## cyclo[C(CHC)CHCHCHCHCH]* + * → cyclo[C(CHC)CHCCHCHCH]* + H* over Ru(10-11)
RPBE//rev-vdW-DF2 results
remark: not checked against measurements
reaction energy (each species adsorbed separately): 0.39 eV

## monoclinic HfO2 (P21/c), clamped to the polar phase's (101) plane at -2% biaxial strain, in its own lowest orientation
HSE06 on r2SCAN+rVV10 geometries results
remark: not checked against measurements; the monoclinic phase is strongly distorted
theoretical band gap: 6.30 eV

## substitutional N on the O site in amorphous In-Zn-O (In:Zn = 1:3), mean over sites
r²SCAN results
remark: a learned potential made the glass; not checked against measurements, and a related check on crystals missed
transition level above valence band (+1/-1): 0.50 eV

## tetragonal CaCu2Ge2 (I4/mmm), r2SCAN structure
r2SCAN with spin–orbit coupling + Boltzmann transport with a constant relaxation time results
remark: the same calculation in r2SCAN missed its lab check on Hall coefficients for a constant mean free path
ordinary weak-field Hall coefficient at 295 K (negative if electron-like) (field along a): 0.621 ×10⁻¹⁰ m³/C
ordinary weak-field Hall coefficient at 295 K (negative if electron-like) (field along c): -0.430 ×10⁻¹⁰ m³/C
ordinary weak-field Hall coefficient at 295 K (negative if electron-like) (averaged over directions): 0.271 ×10⁻¹⁰ m³/C

## rocksalt-structured Al0.83Sc0.17N with substitutional Gd at a cation fraction of 8.33%, stress-free, one quasi-random Al36Sc8Gd4N48 cell
DFT-LDA results
remark: not checked against measurements
lattice constant a: 4.198 Å

## a-SiO2 with a surface OH coverage of 4.1 per nm², reaction O-H* + HfCl4 → O-HfCl3* + HCl at a full inhibitor layer of benzotriazole (bound by benzotriazole + OH* → C6H4N3* + H2O; 2.1 per nm²), less one molecule per cell,, 1.45 nm² cell, gas at 10 Pa
transition-state theory on optB88-vdW//r2SCAN+rVV10 results
remark: not checked against measurements; one patch of a glass that a learned potential made; the reference layer relaxed to a lower form; the slab has a lower form; with estimated vibrations
Arrhenius activation energy of the reaction from the adsorbed state (250 °C): 1.18 eV
log10 of the rate constant of the reaction from the adsorbed state in s⁻¹ (250 °C): 1.7
log10 of the reverse rate constant in s⁻¹ (250 °C): 10.9
log10 of the reaction probability per collision (250 °C): -2.2

## Al vacancy on Al/Pt-terminated fluorite PtAl2(110), ideal cut
r2SCAN + transition-state theory with r2SCAN vibrations results
remark: this method missed its lab check on pure metals' adatoms; this ideal face wouldn't be stable in equilibrium
log10 of the defect's own diffusion coefficient in cm²/s at 300 °C (across [-110]): -8.7
log10 of the surface mass-transport diffusivity δD in cm³/s at 100 °C (across [-110], stoichiometric crystal): -33.9
log10 of the surface mass-transport diffusivity δD in cm³/s at 300 °C (across [-110], stoichiometric crystal): -25.3
log10 of the surface mass-transport diffusivity δD in cm³/s at 400 °C (across [-110], stoichiometric crystal): -22.9

## orthorhombic Mg2Cu (Fddd), (011) top surface, current in that plane and perpendicular to [100], single crystal with fully diffuse surfaces, with a the shortest axis and c the longest
r2SCAN + a Boltzmann size-effect model results
remark: not checked against measurements; its bulk resistivity comes from a calculation that missed its lab check
thin-film resistivity at 295 K (5 nm thick): 20.0 μΩ cm
thin-film resistivity at 295 K (10 nm thick): 14.2 μΩ cm
thin-film resistivity at 295 K (20 nm thick): 10.8 μΩ cm